First-principles data

r²SCAN gives the (110) surface of Mg2TaN3 (C2/c) (14.9 Å film) an E_vac − E_VBM of 4.40 eV.
GGA-PBEsol gives a neutral vacant Al site (Va_Al) in dialuminum triselenide (I41md, tetragonal) (30-atom host supercell) (remark: doubtful) a M_tot per cell of 0.325 Bohr magnetons and a maximum site-projected spin moment of 0.053 Bohr magnetons.
HSE12s predicts that the (11-20) facet of CoCuSn2 (P-6m2, hexagonal) (10.0 Å thick) (remark: doubtful: it includes the strain energy of another functional's geometry) has a surface energy of -0.70 J m-2.
r2SCAN+SOC predicts that BPt2Rh4Sc2 (I4/mmm, tetragonal) has a density of states within about 0.4 eV of the Fermi energy of 0.624 states/eV per atom.
PBEsol+DMFT predicts that Hf3N8VZr4 (R-3m, rhombohedral) has a maximum long-time d-shell magnetic moment in the paramagnetic phase of 1.841 Bohr magnetons and a largest instantaneous d-shell moment m_inst of 2.374 Bohr magnetons.
GGA-PBEsol predicts that Al5As3Sb2 (Cm, monoclinic) (remark: doubtful: two programs disagree under PBEsol) has a hole effective mass (harmonic mean over directions) of 0.337 m0.
HSE predicts that PuZnPd (Imma) (remark: doubtful: it includes the strain energy of another functional's geometry) has a formation energy referenced to the Fd-3m phases of PuZn2 and PuPd2 of -167.5 meV per atom.
HSE predicts that Ti6Al2P (P-62m) has a density of states within about 0.4 eV of the Fermi energy of 0.546 states/eV per atom.